Cu(100), with half a layer of Cl in fourfold hollows (c(2×2)), reaction RuO4 → RuO3* + O*, 1.01 nm² cell, gas at 10 Pa by transition-state theory on r2SCAN+rVV10 (remark: this method missed its lab check on sticking probabilities; a higher saddle may lie on the way; other bonds change too; the saddle may be that of another motion; with estimated vibrations) → log10 of the forward prefactor in s⁻¹ at 250 °C, with the adsorbed state as the initial state 10.3, log10(k/s⁻¹) from the adsorbed state at 250 °C 7.7
amorphous Ta₂O₅ with 4.7 OH/nm² after O-H* + Ru(cymene)(chd) → O-Ru(cymene)(chd·H)*, reaction Ru(cymene)(chd·H)* + H2 → Ru(chd·H)(H2)* + cymene (with the co-reactant's H-H bond parted), in-plane cell area 1.27 nm², pressure of the gas 10 Pa by transition-state theory on r2SCAN+rVV10 (remark: not checked against measurements; a lower path may exist; an approximate top, which may be no true saddle; an unconfirmed saddle; one patch of a glass that a learned potential made; the slab has a lower form; with estimated vibrations) → log10 of the forward prefactor in s⁻¹ at 250 °C, with the adsorbed state as the initial state 11.8, log10(k/s⁻¹) from the adsorbed state at 250 °C 1.0